Simulation summary

amorphous SiO2 with 4.1 OH per nm², etch step (*O)2SiF2 + HF(g) + MeOH(g) → (*O)SiF3 + *OH + CH3OH(g) (HF breaking the Si-O back bond, with MeOH as the proton's relay; once the site has reacted with 1 HF), at the Si that starts bonded to F at 1.57, F at 1.58, O at 1.60 and O at 1.61 Å, whose 1.61 Å bond breaks, 1.45 nm² cell
functional: transition-state theory on r2SCAN+rVV10
remark: this method missed its lab check on barriers; a higher saddle may lie on the way; one patch of a glass that a learned potential made; one site of one small amorphous model; the products lie above the transition state; the surface is metastable, as it has a lower form
log10(k/s⁻¹) for barrier crossing from the adsorbed state at 25 °C: 2.3
log10(k/s⁻¹) for barrier crossing from the adsorbed state at 250 °C: 6.3
log10(k/s⁻¹) for barrier crossing from the adsorbed state at 600 °C: 8.4

cyclo[C(CH₂CH₃)(O)CHCHCHCH]* + * → cyclo[C(CH₂CH₃)(O)CCHCHCH]* + H* over Ru(101̄5)
functional: RPBE//rev-vdW-DF2
activation barrier relative to the adsorbed reactant: 0.90 eV

Si₃N₄ (amorphous, 4.3 NH₂ + 4.3 NH per nm²), surface N atom (bonded to 2 Si; accepting an H bond from N; 1.8 Å below the adsorbate-free surface's top heavy atom) beside intact adsorbed BuNH2, adsorption density 0.86 nm⁻²
functional: r2SCAN+rVV10
remark: one small patch, and a learned potential made the glass; the surface is metastable, as it has a lower form; a bond of the surface opens
shortest N–Si bond length: 1.64 Å
longest N–Si bond length: 1.66 Å
H···acceptor distance of the hydrogen bond accepted from N: 1.75 Å

ZnInGaO₄ (space group R3m, no. 160), Li interstitial
functional: DD-RSH-CAM
remark: a lower state may be missing; this method missed its lab check
maximum stable charge state, q_max: 1 e
lowest stable charge state q: 0.00 e

gas-phase reaction WO2I2 + H2 → WO2HI + HI
functional: CCSD(T)//PBE0-D3(BJ)
remark: not checked against measurements
reaction enthalpy ΔH_r at T = 298 K: 123.1 kJ/mol

Σ17 (410)[001] symmetric tilt grain boundary in fluorite NiSi2
functional: r2SCAN meta-GGA
remark: a lower structure may exist
largest interstitial void radius, measured to the nearest nucleus: 2.57 Å

a free-standing (010) film of 2 cation layers cut from antipolar orthorhombic (Pbca) HfO2, indexed on a 10.0 × 5.2 × 5.0 Å cell, bare
functional: r2SCAN on r2SCAN+rVV10 geometries
remark: not checked against measurements
energy of the parent bulk crystal relative to the bulk monoclinic (P21/c) phase: 44.1 meV per cation

AlMe2Cl adsorbed on Si(100)-(2×1), with one OH and one H on each dimer, and every OH on the same side of the row, associative (non-dissociative) adsorption at 0.85 nm⁻²
functional: RPBE-D3//r2SCAN+rVV10
remark: not checked against measurements; counts from the monomer, though the vapour can be largely dimers
E_ad (negative values indicate attraction to the surface): -1.32 eV

PF₃ adsorbed on Si-terminated tetragonal MoSi₂(112), A = 1.24 nm²
functional: optB88-vdW//rev-vdW-DF2
remark: not checked against measurements
average adsorption energy per adsorbate at a coverage of 0.8 nm⁻² (negative if bound): -0.38 eV
average adsorption energy per adsorbate at a coverage of 1.6 nm⁻² (negative if bound): -0.38 eV
average adsorption energy per adsorbate at a coverage of 2.4 nm⁻² (negative if bound): -0.36 eV
average adsorption energy per adsorbate at a coverage of 3.2 nm⁻² (negative if bound): -0.38 eV
average adsorption energy per adsorbate at a coverage of 4.0 nm⁻² (negative if bound): -0.37 eV

PtSi (space group Pnma), randomly placed Si vacancies, 3.0 per 100 lattice sites, or 6% of the Si sites, atoms at rest, averaged over directions
functional: r2SCAN + Kubo-Greenwood on PBEsol geometries
remark: not checked against measurements; the perfect host distorts too; part may come from the host's own distortion
residual resistivity ρ_0: 41.2 micro-ohm cm
residual resistivity per unit defect concentration: 14 μΩ cm per % of sites

α-Al₂O₃ (0001) (hydroxylated, bridging OH: 15.3 nm⁻²), O atom (in C10H14IrO4; bonded to C; accepting 2 H bonds from O) of the adsorbed product of the step O-H* + Ir(acac)3 → O-Ir(acac)2* + Hacac, adsorption density 0.73 nm⁻²
functional: HSE06 ΔSCF on r2SCAN+rVV10 geometries
remark: not checked against measurements; the product may have lower forms
core-level O 1s binding-energy shift (relative to O bonded to C and Ir in gaseous Ir(acac)3): -2.08 eV

gaseous BBr3(NCMe), name: (acetonitrile)tribromoboron
functional: ωB97M-V without VV10//ωB97X-D3(BJ)
molecular dipole moment: 9.51 D

hydroxylated (1̄11) surface of monoclinic ZrO₂, with 4.5 bridging OH groups per nm², tetrakis(dimethylamido)hafnium adsorbed on a full inhibitor layer of butylphosphonic acid (bound by BuPO3H2 + OH* → PC4H10O3* + H2O; 4.5 per nm²), less one molecule per cell,, at a gas pressure of 10 Pa, in a 1.33 nm² simulation cell
functional: transition-state theory on optB88-vdW//r2SCAN+rVV10
remark: not checked against measurements; the reference layer relaxed to a lower form; with estimated vibrations
log10(θ) at adsorption-desorption equilibrium for the intact molecule, 250 °C, reactions ignored: -5.0

wurtzite-structure AlN containing 12.5 at.% magnesium and 12.5 at.% tin relative to total cations, zero stress, one Al₃₆Mg₆Sn₆N₄₈ special quasirandom structure (SQS)
functional: r2SCAN+rVV10
mass density: 3.875 g cm⁻³
effective polar phonon frequency perpendicular to the c axis: 617 cm-1
effective polar optical phonon frequency parallel to the c axis: 559 cm-1

AlN, O interstitial, charge -1, spin 1/2, about Cs symmetry, nucleus: Al with 4 N at 1.91 to 1.96 Å and 1 O at 1.95 Å, 1.91 Å from the atom with the most spin, mean of 2 alike
functional: HSE06 hybrid DFT
remark: this charge is never the stable one
quadrupole coupling constant C_Q(²⁷Al): -5.45 MHz
EFG asymmetry parameter η: 0.21
Voronoi spin population of the atom: -0.002 electrons
l = 0 projected spin population in the atom's PAW sphere: -0.001 electrons
d-projected spin magnetization within the atom's PAW sphere: 0.001 electrons

a-HfO₂-coated a-In₂O₃, O atom (bonded to 3 Hf at 1.95 to 2.63 Å; 1.7 Å into the amorphous HfO2 from the interface) in a stack
functional: HSE06 ΔSCF
remark: atoms' shifts narrowly missed their lab check; one small model of the interface; includes this model's interface dipole
O 1s core-level shift with respect to the mean binding energy in the a-In₂O₃ interior: -0.47 eV